compound; system; functional; largest Cl-Hf-Cl angle [degrees]
gaseous HfCl4(AsH3)⁺; doublet, cation of: (arsine)tetrachlorohafnium; ωB97X-D3(BJ); 114